DFT results

Crystal; Symmetry; System; Theory; Remark; Result
gaseous MoCl5(NHMe); -; name: pentachloro(methylamido)molybdenum; ωB97M-V//ωB97X-D3(BJ); "not checked against measurements; the ion is at best metastable"; adiabatic ionization energy 8.97 eV
amorphous indium gallium zinc oxide with an atomic ratio of In:Ga:Zn = 10:1:1; -; "O atom (bonded to 3 In; 3.10 Å from the defect) at interstitial H (charge +1; as a hydroxyl; nearest metals In at 2.5 Å, In at 2.6 Å, Zn at 2.8 Å, In at 3.1 Å and Ga at 3.3 Å)"; LAK on r2SCAN geometries; "such values missed their lab check; a learned potential made the glass"; quadrupole coupling C_Q of ¹⁷O 2.09 MHz
isolated Cu adatom on a pseudomorphic Mo monolayer on Ta(110); -; -; r2SCAN+rVV10; "not checked against measurements; the added element's arrangement is assumed"; hopping diffusion barrier in the easiest direction 0.290 eV
fluorinated anatase TiO2(101), with 10.3 F per nm²; -; reaction Ti(acac)2* + F* + Sn(acac)2(g) → Ti(acac)3* + SnF(acac)(g) at a top Ti atom (originally bonded to 4 O and 2 F), 1.16 nm² cell; ωB97M-V//r2SCAN+rVV10; "not checked against measurements; a state may be metastable; crowded by its periodic images"; reaction energy of the ligand's uptake 0.50 eV
carbon; Fd-3m, cubic; substitutional H atom, q = +1, H relaxed off-site, no electron–phonon scattering, defect density 1e20 cm⁻³; PBEsol (partly with r2SCAN force constants) + T-matrix and Boltzmann transport; "the same calculation in r2SCAN missed its lab check on dopants that give free carriers; from a small supercell, whose images affect the defect strongly"; "mean phonon-defect scattering rate from the force-constant change alone (4 THz) 0.62 ns⁻¹; mean phonon-defect scattering rate from the force-constant change alone (6 THz) 4.3 ns⁻¹; mean phonon-defect scattering rate from the force-constant change alone (8 THz) 56 ns⁻¹; mean phonon-defect scattering rate from the force-constant change alone (12 THz) 100 ns⁻¹; mean phonon-defect scattering rate from the force-constant change alone (16 THz) 170 ns⁻¹; mean phonon-defect scattering rate from the force-constant change alone (24 THz) 110 ns⁻¹"
SiH adlayer on Si-terminated MnP-type RhSi(011) (b < a < c); -; slab cell with a surface area of 1.58 nm²; optB88-vdW//rev-vdW-DF2; not checked against measurements; "mean formation energy per adsorbate (0.6 per nm², against SiH4(g) and H2(g)) -0.51 eV; mean formation energy per adsorbate (2.5 per nm², against SiH4(g) and H2(g)) -0.67 eV; mean formation energy per adsorbate (5.1 per nm², against SiH4(g) and H2(g)) -0.64 eV; mean formation energy per adsorbate (7.6 per nm², against SiH4(g) and H2(g)) -0.60 eV; mean formation energy per adsorbate (10.1 per nm², against SiH4(g) and H2(g)) -0.46 eV; mean formation energy per adsorbate (12.6 per nm², against SiH4(g) and H2(g)) -0.29 eV"
[Zn(C2H3O2)(OH)(H2O)3] in water; -; "trigonal bipyramidal, singlet, ligand bound by 1 carboxyl O; ligand, in any protonation state: acetate"; ωB97M-V/SMD//B3LYP-D4 with 12 explicit outer waters; -; total intrinsic atomic orbital charge on the outer waters -0.05 e
clean Ru(0001) surface; -; "reaction [C3H7O]* + HfCl4 → Cl* + [C3H7O]HfCl3* at a full inhibitor layer of isopropanol (bound by iPrOH → C3H7O* + ½ H2; 3.8 per nm²), less one molecule per cell,, in-plane cell area 1.57 nm²"; rev-vdW-DF2//r2SCAN+rVV10; "not checked against measurements; the separated products may be too high"; reaction energy (from the separated reactants to the separated products) -0.46 eV